CGe2Si5 (Cm)
functional: r²SCAN+D3(BJ)+SOC
remark: doubtful: it includes the strain energy of another functional's geometry
energy of formation: 0.29 eV/atom